| crystal | space group | system | functional | remark | result |
|---|---|---|---|---|---|
| cubic Laves phase TiCo2 | - | rhodium at the titanium position (Rh_Ti), 1 in 8 | r2SCAN+SOC | doubtful: the average over energy may be far from the value at the Fermi level itself, and can even change the other way | DOS within ~0.4 eV of E_F 1.328 states/eV per atom |
| Mg5Sb | Cmmm | Mn substituting for Mg (site 2 of 3), 1 in 30 | r2SCAN | - | DOS within ~0.4 eV of E_F 0.376 states/eV per atom; degree of spin polarisation around E_F -1.54 %; total spin moment per cell 3.964 Bohr magnetons; maximum local spin moment 4.278 Bohr magnetons |
| L12 AuCu3 | - | zinc at the copper position (Zn_Cu), 1 in 24 | LDA | - | DOS within ~0.4 eV of E_F 0.295 states/eV per atom |
| Y3TiGa12 | P4/mmm | neutral Ga interstitial, 32-atom cell | r2SCAN+SOC | - | DOS within ~0.4 eV of E_F 0.377 states/eV per atom |